Computed values

Compound; Symmetry; Functional; Result
YCuAs₂; P4/nmm, no. 129; r²SCAN; "real relative permittivity (n² − k²) at 633 nm 2.5; imaginary part of the dielectric function at 633 nm 12"
Au2GaAl6; Immm; r²SCAN; "real relative permittivity (n² − k²) at 633 nm 13; imaginary part of the dielectric function at 633 nm 9.7"
Sr₂AmNbO₆; P2₁/c, no. 14; r2SCAN shifted to the HSE06 gap; "refractive index n for 589 nm light polarised almost normal to the a–b plane 2.14; refractive index n at 10° from [100] (λ = 589 nm) 2.15; real part of the refractive index for E ∥ b at 589 nm 2.17"
La₆AuSe₅; C2/m, no. 12; r2SCAN+rVV10; "absorptive part of the interband relative permittivity at 0.5 eV 47; absorptive part of the interband relative permittivity at 0.75 eV 45; absorptive part of the interband relative permittivity at 1 eV 39; absorptive part of the interband relative permittivity at 1.25 eV 18; absorptive part of the interband relative permittivity at 1.5 eV 8.3; absorptive part of the interband relative permittivity at 2 eV 3.6"
Fr₂PbS₃; C2/m, no. 12; r2SCAN+rVV10; "shortest Pb–S distance 2.43 Å; shortest Fr–S distance 3.42 Å"
beta-PbAlO(BO₃); -; r²SCAN; enthalpy of formation -2.53 eV/atom
CaAu₂Ga₅; C2/m, no. 12; r²SCAN; "spectral width of the hyperbolic regime 0.00 eV; average interband contribution to Im(ε) in the 800–2500 nm range 45"
YPt₄GaAl₂; R-3m, no. 166; r²SCAN; "shortest Pt–Al distance 2.51 Å; shortest Pt–Ga distance 2.51 Å; shortest Y–Pt distance 3.05 Å"